Simulation summary

- LiCNS (Pnma), Te on the S site, 1 in 16: HSE06 hybrid DFT substitution energy 1.3 eV
- Zr3AlC2 MAX phase (P63/mmc), Mg substituting for Al, 1 in 6: GGA-PBEsol substitution energy 1.0 eV
- A15 Mo3Pt, Si on the Pt site, 1 in 8: HSE06 hybrid DFT substitution energy -1.2 eV
- zinc-blende InP (F-43m), Sc substituting for In, 1 in 16: revTPSS (remark: doubtful: it includes the strain energy of another functional's geometry) substitution energy -1.4 eV